crystal & functional & minimum adsorbate–surface Cl–Si distance [Å] & minimum adsorbate–surface Cl–Nb distance [Å] \\
\hline
Cl adatom on Si-terminated NbSi2(10-12) & rev-vdW-DF2 & 2.20 & 2.63 \\